When CaCl6Sn2 (#162) is calculated with r2SCAN, the calculated least direct gap is 2.96 eV.